Relaxed structures from a DFT study of an O vacancy near the interface of orthorhombic Hf0.5Zr0.5O2(100) on amorphous Al2O3

They can include metastable forms and reference structures, such as a clean host or a free molecule. Learned potentials proposed many of the starting structures, and made any amorphous part.

A periodic cell (Al54Hf25O180Zr25, charge +2), relaxed in r2SCAN:
284
Lattice="11.3069 0 0 0.0483 11.343 0 0 0 24.4208" pbc="T T T"
O 7.046 3.892 0.127
O 3.635 8.187 0.07
O 4.451 10.761 0.115
O 6.107 1.569 0.204
O 1.391 3.399 0.183
O 8.601 6.204 0.167
O 6.92 8.586 0.208
O 10.001 10.178 0.275
O 8.898 2.159 0.447
O 4.53 4.27 0.406
O 1.727 10.893 0.53
O 11.118 6.511 0.56
Zr 4.14 6.385 1.038
Zr 6.363 11.066 1.056
Zr 1.898 1.628 1.16
Zr 8.795 4.295 1.183
Zr 11.11 8.442 1.213
Hf 1.082 5.066 1.456
Hf 3.259 9.698 1.471
Hf 9.873 0.647 1.581
Hf 5.516 2.954 1.601
Hf 7.664 7.351 1.586
O 3.75 1.755 1.9
O 10.615 3.988 2.009
O 6.031 6.2 1.967
O 1.566 8.516 2.008
O 8.177 10.919 1.972
O 9.499 7.963 2.428
O 0.42 1.143 2.517
O 2.817 5.636 2.523
O 5.069 10.189 2.518
O 7.33 3.402 2.616
O 3.883 7.974 2.702
O 6.052 1.177 2.789
O 1.617 3.412 2.789
O 8.397 5.689 2.806
O 10.618 10.263 2.778
O 0.397 6.313 3.143
O 2.626 10.887 3.123
O 9.383 1.744 3.226
O 7.139 8.564 3.193
O 4.894 3.99 3.277
Zr 4.311 0.615 3.797
Zr 11.145 2.901 3.802
Zr 2.126 7.41 3.797
Zr 8.854 9.7 3.769
Zr 6.612 5.144 3.852
Hf 7.558 1.851 4.146
Hf 3.065 4.094 4.143
Hf 9.911 6.362 4.12
Hf 5.328 8.655 4.115
Hf 0.811 10.901 4.118
O 3.161 2.029 4.64
O 5.421 6.592 4.612
O 0.924 8.843 4.609
O 9.989 4.333 4.655
O 7.726 11.121 4.654
O 0.138 1.288 5.141
O 2.409 5.828 5.141
O 9.226 8.106 5.107
O 6.921 3.574 5.203
O 4.683 10.383 5.161
O 5.805 1.306 5.407
O 1.303 3.557 5.413
O 8.098 5.848 5.378
O 3.562 8.122 5.369
O 10.36 10.38 5.395
O 8.832 2.031 5.843
O 11.123 6.558 5.837
O 6.598 8.833 5.83
O 2.088 11.076 5.829
O 4.311 4.283 5.872
Zr 1.947 1.796 6.437
Zr 8.741 4.105 6.444
Zr 4.228 6.36 6.422
Zr 11.012 8.634 6.417
Zr 6.508 10.9 6.434
Hf 9.982 0.622 6.742
Hf 7.773 7.427 6.733
Hf 5.488 2.884 6.775
Hf 0.969 5.14 6.756
Hf 3.264 9.69 6.767
O 6.085 6.242 7.227
O 3.786 1.706 7.305
O 10.586 3.976 7.299
O 1.547 8.562 7.278
O 8.331 10.807 7.307
O 0.46 1.107 7.748
O 2.749 5.658 7.73
O 7.271 3.406 7.781
O 9.541 7.95 7.777
O 5.057 10.193 7.826
O 6.152 1.147 8.049
O 8.456 5.68 7.992
O 3.909 7.953 8.004
O 10.667 10.203 8.012
O 1.616 3.389 8.061
O 9.406 1.75 8.485
O 4.903 3.975 8.507
O 0.388 6.28 8.466
O 7.174 8.501 8.468
O 2.688 10.799 8.499
Zr 6.631 5.163 9.033
Zr 2.133 7.384 9.031
Zr 4.399 0.577 9.071
Zr 11.109 2.862 9.075
Zr 8.861 9.71 9.095
Hf 0.829 10.819 9.31
Hf 7.612 1.854 9.434
Hf 3.101 4.012 9.383
Hf 9.895 6.395 9.371
Hf 5.393 8.582 9.425
O 5.371 6.537 9.832
O 3.203 1.972 9.943
O 0.934 8.806 9.909
O 10.05 4.364 9.976
O 7.717 11.165 9.968
O 0.195 1.188 10.322
O 2.434 5.731 10.267
O 7.002 3.589 10.365
O 9.305 8.115 10.432
O 4.746 10.335 10.528
O 8.063 5.896 10.552
O 10.317 10.431 10.62
O 5.744 1.345 10.72
O 1.31 3.475 10.725
O 3.534 8.069 10.681
O 6.773 8.886 11.024
O 8.889 2.02 11.159
O 4.345 4.237 11.231
O 11.128 6.604 11.19
O 2.116 10.914 11.189
Zr 1.897 1.553 11.545
Zr 8.635 4.176 11.661
Zr 4.118 6.286 11.659
Zr 11.072 8.751 11.663
Zr 6.534 10.867 11.719
Hf 0.842 5.062 11.9
Hf 7.893 7.427 11.979
Hf 3.41 9.559 12.129
Hf 10.016 0.606 12.162
Hf 5.342 2.751 12.2
O 5.92 6.82 12.375
O 10.475 4.114 12.63
O 8.463 10.662 12.686
O 3.45 1.947 12.781
O 2.378 5.963 12.756
O 1.523 8.55 12.796
O 0.405 1.605 12.944
O 7.084 3.437 12.952
O 8.351 5.723 13.106
O 9.691 8.08 13.143
O 11.116 10.358 13.115
O 6.198 0.966 13.218
O 5.215 9.861 13.217
O 3.839 7.746 13.471
O 1.409 3.882 13.833
O 7.392 8.274 13.836
O 9.419 1.966 13.879
Al 10.993 2.958 13.893
Al 5.651 7.78 13.934
O 2.872 10.472 13.905
O 4.436 3.799 14.14
Al 2.118 7.195 14.059
Al 8.691 9.514 14.079
Al 2.912 2.903 14.185
Al 1.205 9.952 14.193
Al 7.878 2.68 14.303
O 0.334 6.362 14.487
Al 7.712 5.723 14.747
Al 6.394 0.34 14.844
O 5.962 6.077 14.842
Al 10.195 7.353 14.762
Al 4.227 9.957 14.999
Al 4.51 5.152 15.224
O 7.791 10.582 15.244
O 1.567 8.452 15.296
O 8.135 4.1 15.352
Al 1.022 4.939 15.38
O 2.79 5.811 15.386
O 10.042 9.062 15.399
O 6.952 1.846 15.507
O 10.899 3.797 15.526
O 5.289 8.536 15.517
O 2.297 2.215 15.594
O 0.776 11.036 15.625
O 8.917 6.602 15.745
O 5.008 0.002 15.809
Al 1.588 0.99 16.52
Al 9.452 3.876 16.492
O 3.253 9.933 16.523
Al 11.028 9.994 16.558
Al 2.211 8.66 16.947
Al 8.23 10.311 16.93
O 4.458 4.859 16.988
Al 6.122 8.166 17.028
Al 7.333 2.02 17.178
O 1.176 5.219 17.231
O 9.088 2.302 17.27
O 7.851 8.647 17.301
O 9.82 10.909 17.402
Al 2.93 5.672 17.451
O 6.647 6.46 17.516
Al 4.308 11.023 17.474
O 7.312 0.314 17.734
Al 8.608 6.928 17.698
O 2.761 0.669 17.829
O 0.419 1.441 17.817
O 9.179 4.982 17.829
O 3.09 7.396 17.774
O 0.745 9.252 17.807
O 6.553 3.272 18.007
Al 5.915 4.874 17.985
O 5.351 9.465 17.96
O 10.398 7.207 18.111
Al 10.053 1.159 18.294
Al 0.243 5.933 18.566
O 5.013 0.395 18.977
Al 1.674 1.149 19.165
Al 11.296 8.392 19.219
O 3.115 5.385 19.307
Al 6.744 0.152 19.364
Al 9.292 4.352 19.435
O 1.203 7.084 19.498
O 8.171 6.919 19.553
Al 5.021 9.207 19.646
O 10.106 2.612 19.677
Al 3.066 7.262 19.744
O 9.126 0.419 19.85
O 1.725 2.908 19.755
O 5.892 4.99 19.779
O 10.919 4.922 19.903
O 5.039 7.473 19.862
O 3.244 9.219 19.881
O 9.772 9.04 20
O 0.602 11.286 19.968
Al 3.12 3.926 20.249
Al 6.513 6.562 20.177
O 4.495 2.854 20.318
O 6.46 10.062 20.321
O 6.885 1.6 20.358
O 2.774 0.591 20.533
Al 4.429 1.106 20.47
Al 0.203 3.346 20.481
Al 6.278 3.384 20.522
O 8.078 3.765 20.468
Al 10.386 10.612 20.586
Al 8.625 2 20.676
Al 2.061 10.276 20.739
O 0.722 9.037 20.927
Al 8.649 7.942 21.042
O 7.184 6.947 21.754
O 2.984 7.211 21.781
O 5.026 0.309 21.963
O 2.629 4.273 21.975
O 0.26 2.79 22.144
O 8.02 9.29 22.115
Al 6.414 10.346 22.114
Al 0.241 7.914 22.206
O 6.198 3.399 22.341
O 9.826 7.388 22.283
O 10.385 10.809 22.337
O 8.784 2.016 22.421
O 5.315 8.941 22.438
O 2.742 10.11 22.436
O 0.535 6.172 22.491
Al 2.223 5.881 22.678
Al 3.615 8.571 22.761
Al 1.846 2.982 22.955
Al 3.668 0.132 23.108
Al 6.431 7.717 23.13
Al 8.922 10.274 23.246
O 2.73 1.567 23.432
Al 10.213 2.5 23.435
Al 10.159 6.016 23.49
O 7.386 11.146 23.498
Al 7.367 2.324 23.566
Al 5.754 4.595 23.563
O 5.424 6.32 23.618
O 9.955 4.256 23.737
O 0.536 8.864 23.67
Al 0.299 10.707 23.771
O 11.155 1.141 24.272
O 2.421 5.83 24.409

A periodic cell (Al54Hf25O180Zr25), relaxed in r2SCAN:
284
Lattice="11.3069 0 0 0.0483 11.343 0 0 0 24.4208" pbc="T T T"
O 7.139 3.922 0.038
O 4.683 10.629 0.035
O 6.266 1.548 0.127
O 3.643 8.143 0.105
O 1.341 3.425 0.176
O 7.376 8.744 0.17
O 4.707 4.452 0.297
O 8.611 6.065 0.305
O 9.921 10.25 0.28
O 2.275 11.106 0.439
O 9.106 2.203 0.525
O 11.232 6.486 0.763
Zr 6.492 11.021 0.953
Zr 1.984 1.687 1.117
Zr 4.172 6.368 1.073
Zr 11.05 8.511 1.083
Zr 8.858 4.215 1.237
Hf 9.926 0.635 1.535
Hf 5.583 2.997 1.495
Hf 1.144 5.051 1.498
Hf 3.35 9.691 1.477
Hf 7.554 7.236 1.556
O 3.848 1.811 1.809
O 1.568 8.586 1.962
O 8.232 10.965 2.034
O 10.682 4.037 2.099
O 5.967 6.164 2.257
O 0.475 1.111 2.427
O 9.501 7.937 2.391
O 5.147 10.183 2.497
O 7.353 3.382 2.581
O 2.873 5.608 2.558
O 6.104 1.193 2.736
O 3.913 7.964 2.742
O 1.692 3.364 2.799
O 10.673 10.224 2.754
O 8.391 5.672 2.862
O 2.7 10.883 3.143
O 9.452 1.744 3.236
O 4.929 3.911 3.248
O 7.155 8.541 3.16
O 0.479 6.26 3.26
Zr 4.397 0.618 3.748
Zr 8.89 9.655 3.704
Zr 11.192 2.885 3.795
Zr 2.135 7.419 3.774
Zr 6.621 5.114 3.909
Hf 7.607 1.8 4.097
Hf 3.124 4.077 4.144
Hf 9.94 6.343 4.092
Hf 5.368 8.639 4.118
Hf 0.864 10.87 4.073
O 3.22 2.002 4.635
O 0.964 8.837 4.622
O 10.039 4.31 4.683
O 5.484 6.605 4.722
O 7.762 11.085 4.653
O 0.208 1.254 5.106
O 9.257 8.077 5.093
O 4.729 10.376 5.146
O 6.986 3.501 5.204
O 2.469 5.825 5.16
O 5.846 1.28 5.388
O 1.357 3.539 5.418
O 8.134 5.809 5.415
O 3.59 8.121 5.383
O 10.394 10.36 5.378
O 8.89 1.997 5.84
O 6.644 8.825 5.838
O 2.117 11.05 5.835
O 4.397 4.277 5.856
O 11.143 6.549 5.865
Zr 1.994 1.766 6.412
Zr 8.791 4.067 6.437
Zr 4.257 6.363 6.428
Zr 11.041 8.616 6.402
Zr 6.551 10.881 6.41
Hf 10.026 0.59 6.717
Hf 1.009 5.132 6.74
Hf 7.806 7.402 6.726
Hf 5.542 2.855 6.759
Hf 3.298 9.68 6.753
O 3.831 1.683 7.297
O 10.633 3.963 7.309
O 6.12 6.237 7.266
O 1.577 8.548 7.284
O 8.37 10.795 7.312
O 0.493 1.091 7.734
O 2.781 5.633 7.743
O 7.306 3.388 7.786
O 9.566 7.938 7.773
O 5.089 10.178 7.823
O 6.194 1.128 8.042
O 8.495 5.654 8.002
O 3.938 7.939 8.014
O 10.703 10.183 8.011
O 1.658 3.363 8.059
O 9.445 1.738 8.483
O 4.937 3.951 8.499
O 0.423 6.263 8.474
O 7.205 8.491 8.472
O 2.722 10.791 8.504
Zr 6.658 5.151 9.027
Zr 2.16 7.371 9.029
Zr 4.433 0.566 9.058
Zr 11.15 2.849 9.06
Zr 8.888 9.701 9.086
Hf 0.862 10.81 9.297
Hf 7.651 1.841 9.424
Hf 3.135 4.004 9.372
Hf 9.924 6.383 9.358
Hf 5.424 8.571 9.419
O 5.401 6.528 9.84
O 3.235 1.957 9.938
O 0.967 8.802 9.908
O 10.091 4.352 9.987
O 7.748 11.159 9.974
O 0.235 1.174 10.315
O 2.469 5.72 10.268
O 7.031 3.569 10.373
O 9.339 8.104 10.419
O 8.091 5.886 10.544
O 4.776 10.324 10.531
O 10.337 10.429 10.62
O 5.779 1.335 10.711
O 1.342 3.467 10.726
O 3.56 8.057 10.686
O 6.817 8.889 11.017
O 8.928 2.01 11.159
O 4.391 4.232 11.215
O 11.158 6.6 11.19
O 2.153 10.901 11.2
Zr 1.927 1.541 11.539
Zr 8.665 4.162 11.649
Zr 11.102 8.755 11.648
Zr 4.144 6.27 11.661
Zr 6.556 10.86 11.717
Hf 0.852 5.051 11.896
Hf 7.919 7.425 11.964
Hf 3.436 9.537 12.137
Hf 10.05 0.608 12.175
Hf 5.385 2.743 12.184
O 5.943 6.84 12.365
O 10.49 4.111 12.644
O 8.48 10.691 12.719
O 3.474 1.99 12.756
O 2.392 5.94 12.751
O 1.547 8.539 12.792
O 0.435 1.628 12.943
O 7.131 3.392 12.963
O 8.361 5.711 13.077
O 9.704 8.096 13.107
O 11.165 10.364 13.096
O 6.13 0.926 13.217
O 5.247 9.793 13.211
O 3.852 7.71 13.468
O 7.418 8.273 13.831
O 9.46 1.952 13.893
Al 11.007 2.969 13.924
O 1.403 3.893 13.878
Al 5.664 7.829 13.911
O 2.905 10.45 13.921
O 4.449 3.87 14.1
Al 2.133 7.182 14.053
Al 8.672 9.535 14.109
Al 2.943 2.952 14.155
Al 1.228 9.943 14.201
Al 7.935 2.685 14.339
O 0.34 6.38 14.455
Al 7.714 5.704 14.705
Al 10.228 7.393 14.698
O 5.98 6.096 14.827
Al 6.367 0.341 14.859
Al 4.215 9.95 15.064
Al 4.502 5.206 15.205
O 1.601 8.446 15.288
O 7.746 10.564 15.281
O 8.164 4.116 15.36
Al 0.986 4.972 15.401
O 2.764 5.827 15.382
O 10.062 9.084 15.365
O 6.981 1.828 15.491
O 2.434 2.171 15.543
O 5.286 8.53 15.526
O 10.867 3.84 15.555
O 0.794 11.036 15.614
O 8.943 6.625 15.651
O 4.988 0.005 15.841
Al 1.62 1.023 16.466
Al 9.429 3.873 16.589
O 3.254 9.925 16.584
Al 10.98 10.064 16.557
O 4.446 4.936 16.963
Al 6.127 8.165 17.037
Al 2.171 8.669 16.965
Al 8.162 10.356 17.001
Al 7.325 1.99 17.187
O 1.131 5.293 17.243
O 9.066 2.286 17.273
O 7.872 8.634 17.275
Al 2.902 5.7 17.447
O 9.761 10.999 17.355
O 6.707 6.471 17.481
Al 8.623 6.91 17.452
Al 4.292 11.035 17.542
O 0.42 1.64 17.606
O 7.16 0.311 17.773
O 2.7 0.67 17.847
O 9.016 5.056 17.832
O 3.079 7.415 17.779
O 0.679 9.248 17.773
O 6.48 3.267 17.881
Al 5.925 4.881 17.918
O 5.397 9.457 17.983
O 10.305 7.187 18.177
Al 10.151 1.211 18.333
Al 0.228 5.974 18.636
O 4.925 0.305 19.119
Al 1.477 1.181 19.086
O 3.021 5.401 19.294
Al 11.238 8.473 19.265
Al 6.788 0.217 19.519
O 1.18 7.171 19.515
O 11.265 0.284 19.604
Al 8.965 4.996 19.608
O 9.586 9.221 19.643
O 9.993 2.484 19.709
O 1.557 2.929 19.738
O 5.731 4.941 19.678
Al 3.051 7.263 19.75
Al 5.084 9.217 19.673
O 8.651 0.414 19.927
O 10.761 4.948 19.885
O 8.094 6.613 19.888
O 5.085 7.475 19.882
O 3.294 9.169 19.865
Al 2.931 3.951 20.253
O 6.694 1.735 20.423
O 4.274 2.84 20.358
Al 11.297 3.34 20.438
O 7.962 3.865 20.431
Al 6.343 6.392 20.397
O 2.474 0.509 20.471
Al 4.179 1.085 20.516
Al 6.085 3.41 20.542
O 6.416 10.115 20.484
Al 10.063 10.715 20.459
Al 8.488 2.126 20.634
Al 9.032 7.918 20.796
O 0.634 9.34 20.807
Al 2.194 10.147 20.817
O 2.978 7.181 21.785
O 2.386 4.386 21.929
O 4.763 0.367 22.038
O 0.149 2.827 22.117
O 6.421 6.161 22.117
O 7.892 8.477 22.058
Al 11.18 8.16 22.22
Al 6.062 10.443 22.209
O 9.955 10.482 22.21
O 6.058 3.502 22.338
O 8.682 2.144 22.419
O 2.866 10.031 22.431
O 5.324 8.824 22.48
O 0.34 6.429 22.588
Al 2.02 5.984 22.689
Al 3.631 8.494 22.807
Al 1.731 3.042 22.918
Al 6.609 7.729 23.08
Al 7.184 2.491 23.346
O 7.356 10.839 23.332
Al 3.457 0.095 23.364
O 2.731 1.705 23.353
Al 10.159 2.555 23.425
Al 8.69 9.498 23.411
Al 6.022 4.957 23.467
Al 11.161 10.742 23.484
O 9.868 7.977 23.638
O 0.686 9.189 23.566
O 10.036 4.32 23.801
Al 10.194 6.135 23.763
O 11.177 1.066 24.087
O 5.941 6.657 24.345
O 2.429 5.829 24.395

A periodic cell (Al54Hf25O180Zr25), relaxed in r2SCAN:
284
Lattice="11.3069 0 0 0.0483 11.343 0 0 0 24.4208" pbc="T T T"
O 6.206 1.557 0.112
O 1.368 3.411 0.149
O 7.076 3.945 0.092
O 8.547 6.121 0.141
O 3.619 8.175 0.093
O 4.467 10.755 0.08
O 4.666 4.47 0.226
O 7.427 8.757 0.171
O 8.939 2.193 0.448
O 10.083 10.145 0.393
O 11.089 6.333 0.546
O 1.81 11.014 0.517
Zr 6.415 11.038 0.937
Zr 4.121 6.38 1.04
Zr 1.9 1.661 1.135
Zr 8.857 4.276 1.129
Zr 11.03 8.264 1.081
Hf 1.08 5.038 1.431
Hf 3.205 9.711 1.441
Hf 9.859 0.633 1.544
Hf 5.539 3.015 1.466
Hf 7.501 7.219 1.512
O 3.774 1.803 1.798
O 10.642 3.962 2.024
O 1.481 8.537 1.995
O 8.154 10.962 1.966
O 5.901 6.161 2.246
O 9.451 7.928 2.397
O 0.407 1.137 2.487
O 2.807 5.615 2.525
O 5.061 10.188 2.459
O 7.309 3.402 2.572
O 6.047 1.201 2.715
O 3.825 7.992 2.722
O 1.631 3.377 2.781
O 8.363 5.676 2.781
O 10.536 10.324 2.877
O 0.375 6.306 3.135
O 7.082 8.535 3.115
O 2.621 10.901 3.119
O 9.377 1.762 3.218
O 4.874 3.912 3.226
Zr 4.332 0.621 3.715
Zr 8.8 9.658 3.705
Zr 11.133 2.883 3.777
Zr 2.074 7.416 3.762
Zr 6.585 5.115 3.864
Hf 7.543 1.835 4.076
Hf 3.068 4.078 4.114
Hf 9.873 6.367 4.07
Hf 5.3 8.642 4.079
Hf 0.783 10.891 4.09
O 3.159 2.004 4.62
O 9.981 4.328 4.646
O 0.914 8.845 4.622
O 7.71 11.109 4.63
O 5.429 6.605 4.699
O 0.135 1.272 5.132
O 2.406 5.821 5.13
O 9.205 8.092 5.088
O 4.678 10.38 5.121
O 6.927 3.523 5.201
O 5.789 1.292 5.377
O 1.303 3.544 5.405
O 8.085 5.827 5.376
O 3.538 8.122 5.374
O 10.359 10.361 5.444
O 8.832 2.012 5.836
O 4.332 4.276 5.847
O 11.111 6.553 5.819
O 6.605 8.839 5.806
O 2.074 11.067 5.839
Zr 1.948 1.777 6.403
Zr 8.745 4.078 6.413
Zr 4.218 6.362 6.403
Zr 11.003 8.621 6.403
Zr 6.504 10.893 6.388
Hf 9.976 0.608 6.725
Hf 5.494 2.866 6.748
Hf 0.965 5.138 6.72
Hf 7.756 7.416 6.705
Hf 3.256 9.688 6.737
O 3.784 1.698 7.297
O 10.584 3.97 7.297
O 6.079 6.242 7.251
O 1.538 8.564 7.285
O 8.315 10.807 7.311
O 0.455 1.099 7.746
O 2.734 5.646 7.723
O 7.265 3.399 7.781
O 9.519 7.942 7.763
O 5.049 10.189 7.806
O 6.149 1.143 8.04
O 8.455 5.663 7.987
O 3.904 7.945 8.003
O 10.653 10.191 8.038
O 1.614 3.378 8.055
O 9.403 1.752 8.494
O 4.899 3.965 8.497
O 0.38 6.28 8.455
O 7.164 8.498 8.457
O 2.687 10.793 8.505
Zr 4.391 0.574 9.049
Zr 6.625 5.155 9.017
Zr 2.127 7.376 9.013
Zr 11.112 2.855 9.056
Zr 8.845 9.706 9.081
Hf 9.886 6.387 9.345
Hf 0.825 10.82 9.297
Hf 7.604 1.853 9.42
Hf 3.096 4.006 9.365
Hf 5.385 8.577 9.404
O 5.371 6.534 9.831
O 3.194 1.963 9.936
O 0.943 8.808 9.91
O 10.062 4.359 9.991
O 7.718 11.173 9.971
O 0.194 1.185 10.326
O 2.444 5.726 10.257
O 7.001 3.579 10.381
O 9.315 8.107 10.416
O 8.063 5.887 10.545
O 4.749 10.326 10.524
O 10.311 10.432 10.634
O 5.741 1.344 10.716
O 1.31 3.476 10.73
O 3.53 8.061 10.677
O 6.797 8.893 11.007
O 8.891 2.017 11.174
O 4.364 4.232 11.227
O 11.134 6.602 11.185
O 2.118 10.908 11.205
Zr 1.895 1.551 11.543
Zr 4.119 6.273 11.647
Zr 11.083 8.757 11.643
Zr 8.641 4.162 11.654
Zr 6.533 10.866 11.705
Hf 0.821 5.056 11.9
Hf 7.896 7.424 11.954
Hf 3.411 9.543 12.122
Hf 10.028 0.615 12.168
Hf 5.362 2.748 12.204
O 5.926 6.838 12.351
O 10.47 4.114 12.662
O 2.373 5.927 12.749
O 8.459 10.681 12.701
O 3.447 1.979 12.763
O 1.526 8.537 12.797
O 0.405 1.632 12.951
O 7.111 3.409 12.99
O 8.355 5.717 13.092
O 9.696 8.09 13.119
O 11.129 10.357 13.119
O 6.131 0.929 13.216
O 5.228 9.795 13.207
O 3.837 7.712 13.457
O 7.413 8.261 13.835
O 9.439 1.967 13.919
O 1.383 3.872 13.915
Al 5.653 7.811 13.901
O 2.889 10.45 13.911
Al 10.98 2.973 13.955
O 4.436 3.818 14.135
Al 2.132 7.167 14.058
Al 8.694 9.516 14.074
Al 2.918 2.912 14.185
Al 1.217 9.923 14.193
Al 7.929 2.721 14.372
O 0.34 6.364 14.46
Al 7.702 5.72 14.72
Al 10.221 7.366 14.704
Al 6.409 0.335 14.842
O 5.965 6.088 14.805
Al 4.233 9.945 15.018
Al 4.506 5.181 15.21
O 1.59 8.431 15.296
O 7.8 10.564 15.257
O 8.119 4.139 15.427
Al 0.988 4.956 15.407
O 2.781 5.815 15.372
O 10.057 9.049 15.395
O 7.003 1.815 15.509
O 5.299 8.524 15.509
O 2.375 2.12 15.559
O 10.822 3.866 15.603
O 0.794 10.986 15.636
O 8.963 6.589 15.694
O 5.081 11.32 15.819
Al 1.674 0.916 16.503
O 3.26 9.927 16.541
Al 11.028 9.973 16.579
Al 9.387 3.968 16.675
O 4.491 4.926 16.969
Al 6.146 8.155 17.017
Al 2.211 8.646 16.96
Al 8.225 10.318 16.951
Al 7.331 1.983 17.204
O 1.178 5.236 17.225
O 9.085 2.319 17.295
O 7.899 8.629 17.29
O 6.719 6.472 17.45
O 9.827 10.912 17.431
Al 2.944 5.671 17.47
Al 8.617 6.879 17.504
Al 4.355 10.998 17.506
O 0.482 1.403 17.741
O 7.299 0.287 17.759
O 2.806 0.642 17.849
O 3.086 7.389 17.774
O 0.706 9.167 17.812
O 6.471 3.237 17.905
Al 5.981 4.876 17.933
O 8.977 5.089 18.009
O 5.378 9.421 17.952
Al 10.129 1.193 18.218
O 10.31 7.134 18.26
Al 0.245 5.855 18.603
O 5.064 0.288 19.03
Al 1.657 1.098 19.161
O 3.101 5.354 19.294
Al 11.322 8.342 19.309
Al 6.898 0.106 19.478
O 1.202 7.02 19.492
Al 4.995 9.221 19.636
O 1.693 2.85 19.735
O 5.912 4.967 19.695
O 10.195 2.121 19.767
O 10.89 4.721 19.781
Al 3.042 7.254 19.767
O 3.2 9.227 19.822
O 4.931 7.476 19.872
O 8.774 0.176 20.02
Al 9.112 5.092 19.952
O 0.517 11.218 19.967
O 9.76 8.937 20.06
O 6.817 1.651 20.34
O 4.455 2.863 20.35
Al 3.052 3.905 20.254
Al 0.105 3.178 20.41
O 8.157 3.711 20.363
Al 6.298 6.517 20.374
O 6.443 10.006 20.384
O 2.756 0.562 20.504
Al 4.434 1.103 20.451
Al 6.291 3.398 20.513
Al 8.603 1.965 20.64
Al 2.037 10.256 20.739
Al 10.245 10.587 20.655
Al 8.568 7.757 20.75
O 0.748 8.974 20.951
O 9.288 6.226 21.386
O 2.996 7.199 21.792
O 2.472 4.339 21.928
O 4.999 0.321 21.968
O 0.218 2.762 22.116
O 6.336 6.232 22.118
O 7.839 8.662 22.113
Al 6.302 10.332 22.128
O 6.262 3.49 22.317
O 8.749 2.018 22.397
O 0.392 6.422 22.431
Al 0.162 8.193 22.425
O 2.796 10.115 22.388
O 10.307 10.484 22.406
O 5.307 8.89 22.532
Al 2.056 5.953 22.639
Al 3.586 8.565 22.791
Al 1.793 3.003 22.911
Al 3.633 0.154 23.11
Al 6.591 7.771 23.127
Al 10.007 6.073 23.307
O 2.737 1.625 23.376
Al 10.178 2.49 23.399
Al 6.029 4.953 23.427
O 9.929 7.992 23.36
O 7.445 10.882 23.371
Al 7.336 2.457 23.452
Al 8.843 9.562 23.451
O 9.941 4.258 23.677
O 0.89 8.992 23.789
Al 0.258 10.705 23.833
O 11.133 1.124 24.218
O 2.38 5.851 24.366
O 5.916 6.694 24.37
